* polar orthorhombic (Pca21) HfO2, (101) film at 0% biaxial strain: LDA (remark: not checked against measurements) lattice parameter a 5.182 angstrom, lattice constant b 4.977 angstrom, c 4.997 angstrom